Q: What does r2SCAN give for orthorhombic PdSbSe (space group No. 31)?
A: The electrical resistivity at 300 K is 29.6 μΩ·cm.

Q: What does PBEsol give for SrMgCu2Ga2 (space group P-3m1) (on the lattice of SrMgAu2Ga2)?
A: The electrical resistivity at 300 K is 17.2 μΩ·cm.

Task: estimate the PBEsol result for orthorhombic ordered TiGe0.5Si0.5 (space group No. 38).
Answer: electrical resistivity at 300 K 31.6 μΩ·cm

Task: estimate the r2SCAN result for tetragonal Ag2Cu (space group No. 139).
Answer: electrical resistivity at 300 K 2.5 μΩ·cm

Task: estimate the r2SCAN result for trigonal ZnAgCu (space group No. 156) (remark: doubtful).
Answer: electrical resistivity at 300 K 4.9 μΩ·cm

Task: estimate the r2SCAN result for MgPd2Ga (space group P63/mmc).
Answer: electrical resistivity at 300 K 9.8 μΩ·cm

Task: estimate the PBEsol result for orthorhombic ordered HfSi0.5Ge0.5 (space group No. 38).
Answer: electrical resistivity at 300 K 16.0 μΩ·cm

Q: What does PBEsol give for MoNi3 (space group Pmmm)?
A: The electrical resistivity at 300 K is 15.4 μΩ·cm.

Task: estimate the r2SCAN result for cubic Pd6InSn (space group No. 225).
Answer: electrical resistivity at 300 K 22.3 μΩ·cm

Q: What does PBEsol give for trigonal WTa2V3C3 (space group No. 156)?
A: The electrical resistivity at 300 K is 22.7 μΩ·cm.

Task: estimate the r2SCAN result for hexagonal YPt6B2 (space group No. 191) (in the CaPt6B2 lattice).
Answer: electrical resistivity at 300 K 8.3 μΩ·cm

Q: What does r2SCAN give for rhombohedral MgScS2 (space group No. 166)?
A: The electrical resistivity at 300 K is 33.5 μΩ·cm.

Q: What does PBEsol give for tetragonal V2IrCu (space group No. 123)?
A: The electrical resistivity at 300 K is 52.5 μΩ·cm.

Task: estimate the PBEsol result for IrRh2Zn (space group I-4m2).
Answer: electrical resistivity at 300 K 11.2 μΩ·cm

Task: estimate the r2SCAN result for tetragonal PdNiSi (space group No. 129) (in the PdNiGe lattice).
Answer: electrical resistivity at 300 K 13.0 μΩ·cm

Task: estimate the PBEsol result for Sc3HfSn2N2 (space group P3m1).
Answer: electrical resistivity at 300 K 17.1 μΩ·cm